Calculated properties

zirconium niobium antimonide ZrNbSb in No. 62 | r2SCAN | average Bader charge of Zr 1.25 e | average Bader charge of Nb 0.30 e | average Bader charge of Sb -1.56 e